Calculated properties

compound; symmetry; theory; lowest Γ-point phonon frequency excluding acoustic modes (imaginary reported as negative) [1/cm]
In3B2AsSb4; R3m, no. 160; DFT-r2SCAN; 28.09